Within r2SCAN+rVV10, the reaction O-H* + Ru(EtCp)2 → O-Ru(EtCp)* + EtCpH (Ru(EtCp)2 = bis(ethylcyclopentadienyl)ruthenium) at a full inhibitor layer of bis(dimethylamino)dimethylsilane (bound by SiMe2(NMe2)2 + H* → SiC4H12N* + C2H7N; 1.8 per nm²), less one molecule per cell, on non-crystalline Al2O3 with 7.2 surface OH groups per square nanometer (1.11 nm² cell) (remark: an unconfirmed saddle; one patch of a glass that a learned potential made; the slab has a lower form) is found to have an interatomic distance between the reacting hydrogen and carbon atoms at the transition state of 1.12 Å, an interatomic distance between the reacting ruthenium and oxygen atoms at the transition state of 3.00 Å, an interatomic distance between the reacting oxygen and hydrogen atoms at the transition state of 1.98 Å, a rTS(Ru–C), shortest of 5 reacting contacts of 2.18 Å and a rTS(Ru–C), longest of 5 reacting contacts of 2.43 Å.
Within DFT (r2SCAN), a Zn atom (bonded to 4 O; 3.38 Å from the defect) at an O vacancy holding two H (charge 0; as two H on metals; the missing O was bonded to 1 In, 1 Ga and 2 Zn; nearest metals In at 1.9 Å, Zn at 2.4 Å, Zn at 2.4 Å, Ga at 2.7 Å and Zn at 3.4 Å) in amorphous In-Ga-Zn oxide (In:Ga:Zn = 1:1:2) (remark: not checked against measurements; a learned potential made the glass; includes a lasting rearrangement of the glass; with the core hole its sign may differ) is found to have a Zn 1s binding energy shift without final-state effects, relative to the Zn average in the defect-free film of -0.04 eV and an initial-state Zn 1s core-level binding energy shift relative to the same atom in the defect-free structure of -0.04 eV.
Within transition-state theory on rev-vdW-DF2//r2SCAN+rVV10, the reaction Ru(PhEt)(Et-chd) → Ru(PhEt)* + Et-chd (Ru(PhEt)(Et-chd) = (1-ethyl-1,4-cyclohexadiene)(ethylbenzene)ruthenium) on amorphous Si3N4 film surface with NH2 and NH site densities of 4.3 and 4.3 nm⁻², respectively (1.16 nm² cell, gas at 10 Pa) (remark: this method missed its lab check on sticking probabilities; a lower path may exist; an approximate top, which may be no true saddle; its edge-sharing tetrahedra may be unusually reactive; one patch of a glass that a learned potential made; the slab has a lower form) is found to have a lg(k_rev/s⁻¹), T = 250 °C of 11.3 and a log10 of the reactive uptake coefficient at 250 °C of -18.6.
solid Mo(C4H6)3 (C4H6 has SMILES C=CC=C) (molecular crystal, space group P63/m, 2 formula units per primitive cell, an ordered model of a disordered crystal) was studied in rev-vdW-DF2 (remark: this method missed its lab check on differences between like compounds; probably too high, as the crystal has no thermal expansion or disorder), where its molar sublimation entropy Δ_subS_m(298 K, 1 bar) equals 179 J/(mol K).
Within LAK on r2SCAN geometries, a Zn atom (bonded to 3 O; 2.56 Å from the defect) at an O vacancy holding two H (charge +2; as one H on metal and a hydroxyl; the missing O was bonded to 1 Ga and 2 Zn; nearest metals Ga at 1.8 Å, Zn at 2.5 Å, Zn at 2.8 Å, In at 3.1 Å and Ga at 3.7 Å) in low-density a-InGaZnO4 model with ρ = 4.75 g·cm⁻³ (remark: such values missed their lab check; a learned potential made the glass) is found to have an electric quadrupole interaction constant C_Q(⁶⁷Zn) of 54.9 MHz.
Within CCSD(T)//ωB97X-D3(BJ), the gas-phase dissociative electron attachment e⁻ + Et2S → CH3CHSCH2CH3 + H⁻ (parent molecule: diethyl sulfide) (remark: not checked against measurements) is found to have a thermodynamic threshold energy at 0 K of 3.19 eV.
Within r2SCAN+rVV10, the etch step *MoI2 + *I → MoI3(g) (the Mo is an adatom, and takes I from the terrace) on Mo(110) with a terrace I coverage of 0.9 nm⁻² (1.12 nm² cell) is found to have a change in zero-point energy from initial state to transition state of -0.01 eV.
Within hybrid DFT (HSE06), V_O + N near the interface of a-SiO2 on a-InGaZnO4 (3.3 Å into the amorphous InGaZnO4 from interface 1) (remark: one site in one model; includes a wider rearrangement of the stack; a lower structure may be missing; the passivant doesn't stay bonded at the defect; an unsure charge correction; its depth differs with its charge; not checked against measurements) is found to have a binding energy Eb referenced to an isolated N atom, positive for a bound state, for the Fermi level at the valence band maximum of amorphous InGaZnO4 of 6.49 eV and an energy required to remove the N atom to a free atom, with the Fermi level at midgap of amorphous InGaZnO4 of 3.87 eV.
The recoil ejection of F from the surface of fluorinated m-HfO2(-111) slab with F coverage of 18.3 nm⁻² (kick along the outward normal to the F atom, which has 2 F-Hf bonds to the surface and lies 0.78 Å below the highest atom, 1.31 nm² cell at 0 K) was studied in RPBE on r2SCAN geometries (remark: not checked against measurements), where its neutral F removal energy at frozen geometry equals 6.71 eV.
Within r2SCAN+rVV10, the reaction C=C + H2O → C(OH)-CH of one molecule with one C=C bond in hydrogenated amorphous carbon (a-C:H) with 36% H (modelled as C96H54) (at one 1.34 Å bond picked for a low transition state, with the attacked C bonded to 3 C, and the double bond's other C to 1 H and 2 C at angles of 116° and 128° to the bond, at the transition state) (remark: the glass is a bond-switching model) is found to have a partial-Hessian imaginary frequency (remaining host atoms fixed) of 1236 1/cm, a distance from the attacked C to the double bond's other C of 1.43 Å, a distance of the molecule's oxygen atom from the attacked carbon atom of 2.31 Å, a separation of the migrating hydrogen from the molecule-derived oxygen of 1.45 Å and a distance from the double bond's other C to the transferred H of 1.22 Å.
RuO4 adsorbed on a full inhibitor layer of HCOOH (bound by HCOOH + OH* → CHO2* + H2O; 1.4 per nm²), less one molecule per cell, on methyl-terminated amorphous SiO2 with residual OH (2.8 Si-CH3 and 1.4 OH per nm²), a model of SiOCH (1.45 nm² cell, gas at 10 Pa) was studied in transition-state theory on ωB97M-V//r2SCAN+rVV10 (remark: not checked against measurements; one patch of a glass that a learned potential made; the slab may have a lower form; with estimated vibrations), where its log₁₀ of the equilibrium fractional surface coverage of the undissociated molecule at 250 °C, reactions excluded equals -6.8.
Within RPBE//rev-vdW-DF2, an adlayer of atomic Co on Al/Co-terminated CoAl(110) (0.91 nm² cell) (remark: not checked against measurements; may include the slab's own magnetism) is found to have an average formation energy per adsorbate at a coverage of 17.6 nm⁻², relative to bulk Co of 0.16 eV.
Within r2SCAN+rVV10, wurtzite-structure GaN with 33.3% of its cation sites occupied by Dy (stress-free, one quasi-random Ga32Dy16N48 cell) is found to have an average AIM (Bader) charge of Ga of 1.62 e, an average AIM (Bader) charge of Dy of 1.89 e and an average AIM (Bader) charge of N of -1.71 e.
Within ωB97X-D3(BJ), the transition state of the gas-phase reaction MoOF4 + cyclo[NHSiH2NHSiH2] → Mo(cyclo[NSiH2NHSiH2])(OH)F4 (singlet path; second reactant: a molecular model of a silazane ring of two Si; surface modeled: silicon nitride) is found to have an imaginary frequency magnitude of 1117 1/cm and a Σq_Hirshfeld (atoms of reactant 1) of 0.01 e.
dissociation of surface-bound cyclo[CH2CH2CH2CH2CHCH] into cyclo[CH2CH2CH2CHCHCH]* and H* on Al3Ti(110) terminated by Al was studied in r2SCAN+rVV10//rev-vdW-DF2 (remark: not checked against measurements), where its energy change of the surface reaction, each species adsorbed on its own equals 0.18 eV.
P at the symmetric Σ3 (111)[1-10] tilt GB in body-centered cubic W (interstitial, 1.44 solute atoms per nm²) was studied in PBEsol + SOC + Landauer transport (remark: the same calculation in r2SCAN missed its lab check on pure metals' clean boundaries; the functionals differ widely on the added resistance; may not be converged), where its ΔRA relative to the clean boundary equals -0.080 fΩ m², its specific resistance equals 1.37 fΩ m², its mean electron reflectance equals 51.9 % and its specific Landauer conductance (per unit area) equals 0.3801 ×10¹⁵ S/m².
the gas-phase oxidative addition IrCp + Si2H6 → Ir(SiH3)2Cp was studied in ωB97X-D3(BJ), where its Hirshfeld charge on Ir in the product equals 0.07 e.
Within HISS, the v_Si-B_Ge complex in zincblende Si0.5Ge0.5 (space group F-43m) (an ordered alloy, net spin 1 μB at charge 0 and 2 μB at charge -1) (remark: the spin is unsure; the carrier changes its orbital on the way; such barriers missed their lab check, and real ones can be far lower) is found to have a Marcus-theory energy barrier to electron capture, initial charge 0 of 0.67 eV and an Eb (Marcus), hole capture, q = -1 of 0.30 eV.
RuO4 adsorbate on a hydroxylated monoclinic ZrO2(-111) surface with a bridging OH coverage of 4.5 per nm² (coverage 0.75 per nm², intact) was studied in r2SCAN+rVV10 (remark: a bond of the surface opens), where its surface distortion energy equals 1.22 eV, its adsorbate contribution to the deformation energy equals 2.06 eV, its E_int between the deformed adsorbate and surface equals -4.72 eV, its nonlocal dispersion component of E_ads equals -0.41 eV, its change in zero-point energy upon adsorption equals 0.05 eV and its highest harmonic vibrational frequency of the adsorbate equals 941 1/cm.
Within B2GP-PLYP-D3(BJ)//ωB97X-D3(BJ), gaseous MoCpCl (name: chloro(cyclopentadienyl)molybdenum) (remark: the singlet is spin-contaminated, so the true gap is probably about twice this) is found to have a singlet–triplet electronic energy gap (ES − ET) of 0.24 eV.
Within r2SCAN with half a core hole, an O atom (neighbours Zn at 1.85 Å (which has 3 O), In at 2.09 Å (5 O), Zn at 2.10 Å (4 O), Zn at 2.22 Å (4 O); 2.76 Å from the defect) at an O vacancy (charge 0; the missing O was bonded to 2 In and 3 Zn; nearest metals Zn at 1.7 Å, In at 2.0 Å, Zn at 2.2 Å, Zn at 2.6 Å and In at 2.6 Å) in amorphous indium-zinc oxide (1:1 In:Zn) (1 eV broadening, energy scale calibrated to ZnO's measured peak) (remark: not checked against measurements; a learned potential made the glass) is found to have an O K-edge absorption intensity at the top of peak 1 of 3 (as a cross section) of 1.03 Mb, a σ_peak (O K-edge, 2nd of 3 peaks) of 0.92 Mb and an O K-edge absorption cross section at the 3rd of 3 peaks of 0.47 Mb.
Within r2SCAN+rVV10, a parallel bilayer of boron phosphide on MoS2 sliding from AbA Bc to AbA Ca stacking (sites lettered from the bottom, anions in capitals, strained to a common lattice) (remark: not checked against measurements; only one of the two stackings is stable, so it can't switch) is found to have a change in the electrostatic potential offset (upper vacuum plateau minus lower) of -23.2 mV and a switchable 2D sheet polarization (half the size of the change in dipole per area normal to the plane) of 0.103 pC/m.
Ti2Sn3 intermetallic (space group Cmce) (r2SCAN structure, axes a < c < b) was studied in DFT (r2SCAN), where its ρλ along the a axis at constant λ equals 33.8 ×10⁻¹⁶ Ω m², its b-axis ρ₀λ figure of merit in the constant-mean-free-path approximation equals 56.9 ×10⁻¹⁶ Ω m², its product of bulk resistivity and electron mean free path for current along c, with constant mean free path equals 25.0 ×10⁻¹⁶ Ω m² and its ρ0λ from the directionally averaged conductivity in the constant-mean-free-path approximation equals 34.4 ×10⁻¹⁶ Ω m².
Within r2SCAN+rVV10//rev-vdW-DF2, dissociation of adsorbed CH2N into CH2* and N* on Si-terminated t-MoSi2(112) (tetragonal) (remark: not checked against measurements; the surface itself rearranges) is found to have an energy change of the surface reaction, each species adsorbed on its own of -0.61 eV.
Within DFT (r2SCAN), a single Na interstitial in amorphous SiO2 containing one OH group for every six Si atoms (charge +1, Fermi level at mid-gap, mean over cells' lowest sites) (remark: not checked against measurements; the glass is a bond-switching model) is found to have a formation energy in the Na-rich limit (bulk Na reference) of -2.19 eV and a solution energy referenced to the isolated Na atom of -3.27 eV.
thermal ALD of CoSi2 on Si-terminated CoSi2(111) from Co(EtCp)2, then Si2Cl6, then H2 (doses: 10 Pa for 2 s then 100 Pa for 10 s then 100 Pa for 10 s, with 5 s purges) was studied in a mean-field microkinetic model on r2SCAN+rVV10//rev-vdW-DF2 (worse than guessing on published processes) (remark: this model missed its lab check; growth from the precursor alone may be false; the model has no sink for the precursor's carbon, so any that stays limits growth; self-limited growth, off the film's composition, with solid C favoured), where its net GPC (Co, 400 °C) equals 0.76 atoms/nm² and its net GPC (Si, 400 °C) equals 0.53 atoms/nm².
Within r2SCAN+rVV10, Y in place of Hf paired with a vacancy of O at the 180° domain wall on (010) in polar orthorhombic (Pca21) Hf0.5Zr0.5O2 (with the tetragonal pattern reversed and the polar layers in register, which is locally Pbca, cations ordered in planes that alternate along c, charge +1, defect at (0, 0, 0) and (-0.25, -0.25, -0.25) of the non-polar parent's cell, 3-fold O site, one defect per 53 Å² of wall) (remark: not checked against measurements; uncorrected for its images' field, which can attract the wall) is found to have a domain-wall binding energy of the defect (positive = bound) of -0.013 eV and an absolute energy difference between the two domains of 0.750 eV.
the gas-phase reaction P(nPr)3 → P(nPr)2 + nPr was studied in a collision-limit estimate on CCSD(T)//PBE0-D3(BJ) (remark: not checked against measurements), where its upper-bound log10 k(p→∞) at 200 °C, with k in s⁻¹ equals -12.1, its upper-bound log10 k(p→∞) at 300 °C, with k in s⁻¹ equals -6.4 and its upper-bound log10 k(p→∞) at 400 °C, with k in s⁻¹ equals -2.3.
Within DD-RSH-CAM, Si_i in AlSb (aluminum antimonide) is found to have a shortest Si–Al separation, defect charge 0 of 2.51 Å and a shortest Si–Al separation, defect charge -2 of 2.33 Å.
the gas-phase dissociative ionization e⁻ + (SiMe2OMe)2O → CH3OSi(CH3)OSi(CH3)2OCH3 + CH3⁺ + 2 e⁻ (parent molecule: 1,3-dimethoxytetramethyldisiloxane) was studied in ωB97M-V//ωB97X-D3(BJ) (remark: not checked against measurements), where its thermodynamic threshold energy at 0 K equals 13.89 eV.
Hdmap adsorbed on Ni(111) (Hdmap: 1-dimethylamino-2-propanol) was studied in r2SCAN+rVV10//rev-vdW-DF2 (remark: the same calculation in rev-vdW-DF2 missed its lab check), where its energy of adsorption (negative = exothermic) equals -1.34 eV and its energy of formation from CH4(g), H2O(g), NH3(g) and H2(g) equals 3.74 eV.
The reaction TiCl2* → TiCl* + Cl* (further dissociation; following TiCl4 → TiCl3* + Cl* and then TiCl3* → TiCl2* + Cl*; the grafted Ti is bonded to four Ru of the surface) on uncovered Ru(0001) surface (1.01 nm² cell) was studied in r2SCAN+rVV10 (remark: not checked against measurements), where its forward reaction barrier, Ea,fwd equals 0.73 eV and its reverse barrier equals 0.02 eV.